DFT (PBEsol) gives Hf1 S4 Sn1 (Imma) a vL (polycrystal) of 3.814 km/s, a shear sound speed (polycrystalline) of 2.237 km/s and a ΘD (elastic) of 260.5 K. r2SCAN+rVV10 predicts that a Cu substitutional (CuSe) in gray Se (5.56% Cu doping) has a lattice constant c of 4.979 angstrom, an average nearest-neighbor distance at the 2-coordinate dopant site of 2.420 angstrom and a change in average atomic volume of -5.247 %. HSE06 hybrid DFT predicts that Ba2 Ca1 In2 Sb4 (C2/m) has a density of states within about 0.2 eV of the Fermi energy of 0.170 states/eV per atom. PET-MAD-S 1.6 (machine-learned potential) gives RbSrCl2Br (P4/mbm) a volume per atom of 35.6 Å^3/atom. HISS gives Bi3AsSe2 (C2/c) a theoretical band-gap energy of 0.00 eV. PBE0+SOC predicts that Li2 Lu3 Na1 Rh3 Sb3 (Imm2) has a theoretical band-gap energy of 1.43 eV. r2SCAN meta-GGA predicts that the In1 Se3 Y1(010) surface (P21/m) (8.3 Å slab) has an E_surf of 0.46 J/m2. r2SCAN meta-GGA predicts that Al1 In3 N6 Sc2 (P2/m) has a lattice constant a of 5.546 angstrom, a unit-cell edge length b of 3.199 angstrom and a lattice constant c of 7.830 angstrom.